Calculated properties

Formula	Space group	Case	Theory	Mean atomic volume [Å3/atom]
RuPb$_{2}$	I4/mcm	pressure: 6 GPa	r²SCAN	20.7
TaOI3	C2/m	-	rVV10	31.4